Computed values

| Compound | Space group | Case | Theory | Remark | Result | measured |
|---|---|---|---|---|---|---|
| PtAu | P4/mmm, tetragonal | - | DFT (PBE) | doubtful: it includes the strain energy of another functional's geometry | energy relative to the R-3m order 52.44 meV/atom | - |
| ordered Ga0.5Al0.5N | P-4m2, tetragonal | - | DFT (PBEsol) | - | static permittivity 9.4 | - |
| CdZrO2Br2 | P4mm, tetragonal | under 1 GPa | PBE+D3(BJ) | - | computed band gap 1.30 eV | - |
| PtPd2NiSi2 | P-4m2, tetragonal | (100) biaxial strain, ε = +0.75% | DFT (r2SCAN) | - | density of states within about 0.2 eV of the Fermi level 0.503 states/eV per atom | - |
| TaNbO5 | I4mm, tetragonal | - | DFT (PBEsol) | - | lattice constant a 5.239 Å; lattice constant c 9.594 Å; density 4.462 g/cm³; mean distance to the nearest neighbour 1.904 Å; shortest distance from O to its first shell of neighbours 1.882 Å; longest distance from O to its first shell of neighbours 1.926 Å | - |
| γ-TiH | P42/mmc, tetragonal | - | DFT (PBEsol) | - | volume 9.7 Å³ per atom | - |
| HfTiO4 | I-4m2 | +3% uniaxial strain along [001] | GW (G0W0 from PBE) | - | computed smallest direct gap 4.343 eV | - |
| NbGe2 | I4/mmm | at 3 GPa | DFT (PBEsol) | - | lattice constant a 3.338 Å; lattice constant c 8.428 Å; density 8.422 g/cm³; mean distance to the nearest neighbour 2.736 Å; mean distance from the Nb site to its 10 nearest neighbours 2.755 Å | NbGe2 (CrSi2 type, P6222) at ambient pressure: density = 8.295 g/cm³ (X-ray density) |